First-principles data

## Ti$_6$WSn (Amm2)
DFT-r2SCAN results
nearest neighbours (Ti–Ti): 2.71 Å
nearest neighbours (Ti–W): 2.72 Å
nearest neighbours (Ti–Sn): 2.86 Å

## KCr$_2$F$_{12}$ (P$\bar{1}$)
r²SCAN+U+rVV10 results
nearest neighbours (Cr–F): 1.71 Å
nearest neighbours (K–F): 2.78 Å

## La$_4$Se$_7$S (P1)
r²SCAN+rVV10 results
nearest neighbours (Se–Se): 2.47 Å
nearest neighbours (La–S): 2.95 Å
nearest neighbours (La–Se): 3.00 Å

## Na$_3$Mn$_3$TaSe$_8$ (R$\bar{3}$m)
DFT-r2SCAN results
nearest neighbours (Ta–Se): 2.59 Å
nearest neighbours (Mn–Se): 2.61 Å
nearest neighbours (Na–Se): 2.97 Å

## TiEuSbO6 (P312)
DFT-r2SCAN results
nearest neighbours (Ti–O): 1.97 Å
nearest neighbours (Sb–O): 1.98 Å
nearest neighbours (Eu–O): 2.37 Å

## Hf$_2$Rh$_4$Pt$_2$B (I4/mmm)
DFT-r2SCAN results
nearest neighbours (Rh–B): 2.06 Å
nearest neighbours (Pt–B): 2.07 Å
nearest neighbours (Hf–Rh): 2.84 Å

## Nb$_2$RhIr$_3$ (Cmmm)
DFT-r2SCAN results
nearest neighbours (Nb–Ir): 2.69 Å
nearest neighbours (Nb–Rh): 2.72 Å

## Mg$_6$TiO$_8$ (Fm$\bar{3}$m)
DFT-r2SCAN results
nearest neighbours (Ti–O): 1.95 Å
nearest neighbours (Mg–O): 2.11 Å

## KCe(SO4)2 (P-1)
r²SCAN+U results
nearest neighbours (S–O): 1.47 Å
nearest neighbours (Ce–O): 2.45 Å
nearest neighbours (K–O): 2.69 Å

## CaPt$_4$Au (F$\bar{4}$3m)
DFT-r2SCAN results
nearest neighbours (Pt–Pt): 2.66 Å
nearest neighbours (Ca–Pt): 3.12 Å
nearest neighbours (Pt–Au): 3.12 Å

## Mg$_2$AuZn (Fm$\bar{3}$m)
DFT-r2SCAN results
nearest neighbours (Mg–Au): 2.82 Å
nearest neighbours (Mg–Zn): 2.82 Å

## TaW (Pm$\bar{3}$m)
DFT-r2SCAN results
nearest neighbours (Ta–W): 2.79 Å

## MoRh$_5$Zn$_4$ (P4/mmm)
DFT-r2SCAN results
nearest neighbours (Rh–Zn): 2.56 Å
nearest neighbours (Mo–Rh): 2.70 Å

## SrLa$_2$SnO$_6$ (R$\bar{3}$)
DFT-r2SCAN results
nearest neighbours (Sn–O): 2.08 Å
nearest neighbours (La–O): 2.37 Å
nearest neighbours (Sr–O): 2.46 Å

## Pr$_5$Sn$_4$ (Pnma)
DFT-r2SCAN results
nearest neighbours (Sn–Sn): 3.01 Å
nearest neighbours (Pr–Sn): 3.18 Å

## beryllium monosulfide (BeS) (P4$_2$/mnm)
DFT-r2SCAN results
nearest neighbours (Be–S): 2.09 Å